Calculated properties

[SevenNet-l3i5 (machine-learned potential)] Mg2HfPt3 [No. 164]: elastic constant C11 = 174.0 GPa, elastic constant C12 = 137.3 GPa, elastic constant C13 = 84.89 GPa, elastic constant C33 = 190.7 GPa, elastic constant C44 = 8.04 GPa
[WC] La2Ni3Pd2Au2 [No. 42]: density of states within about 0.4 eV of the Fermi level = 0.662 states/eV per atom
[DFT-r2SCAN] Fe5Si(101) slab [No. 123], 10.6 Å thick layer: work function = 3.92 eV
[DFT-PBEsol] AlIn2Ga3PAs5 [No. 146]: formation energy = -0.27 eV/atom
[DFT (LDA)] Cd3AsCl2Br [No. 6], neutral native Cl interstitial, pure-element reservoirs, 28-atom supercell (remark: doubtful: it includes the strain energy of another functional's geometry): formation energy = -1.22 eV
[DFT-PBEsol] Sc3SnN2 [No. 194], neutral Sc-on-Sn antisite defect, simulation box of 36 atoms: density of states within about 0.4 eV of the Fermi level = 0.402 states/eV per atom
[DFT-r2SCAN] C54-TiSi2, substitutional W on the Si site, site fraction 1/24: density of states within about 0.4 eV of the Fermi level = 0.395 states/eV per atom
[DFT-HSE06] CeHg3 [P63/mmc]: calculated band gap = 0.00 eV
[DFT-HSE06] InGa3Al2N6 [No. 21], neutral In-on-Ga antisite defect (site 2 of 2), pure-element reservoirs, 24-atom supercell (remark: doubtful: it includes the strain energy of another functional's geometry): formation energy = 1.65 eV
[DFT-PBEsol] monoclinic InVO4 [No. 12], substitutional Nb on the In site (site 1 of 2), 12.5% Nb doping: net spin moment of the cell = 2 μB, largest spin moment on one atom = 0.366 μB
[DFT-r2SCAN] ordered Ge0.75Si0.25 [No. 160], substitutional P on the Ge site (site 1 of 6), site fraction 1/24: lattice constant a = 3.968 Å, lattice constant c = 38.80 Å, mean distance from the doped site to its 4 nearest neighbours = 2.420 Å, change in volume per atom = 0.021 %
[DFT-HSE06] Ti3Se4(010) slab [No. 12], 5.2 Å thick layer (remark: doubtful): electron affinity = 4.54 eV
[DFT-r2SCAN] Ni2AuCu(100) slab [No. 119], 7.3 Å thick layer: density of states within about 0.2 eV of the Fermi level = 0.689 states/eV per atom, spin polarisation near the Fermi level = -59.49 %, largest spin moment on one atom = 0.871 μB
[DFT-HSE06] TaCoNiSi3 [No. 160] (remark: doubtful: the average over energy may be far from the value at the Fermi level itself, and can even change the other way): density of states within about 0.4 eV of the Fermi level = 0.147 states/eV per atom
[r²SCAN+D3(BJ)] InAl3P3Sb [R3m], (11-20) surface, 4.1 Å film (remark: doubtful: it includes the strain energy of another functional's geometry): surface energy = 0.72 J/m2
[DFT-PBEsol] Fe2Pd8Au, (001) slab, thickness: approx. 12 Å, indexing: ordered cell, substitution: Ni for outermost Pd: density of states within about 0.2 eV of the Fermi level = 0.892 states/eV per atom, spin polarisation near the Fermi level = -58.89 %, largest spin moment on one atom = 3.325 μB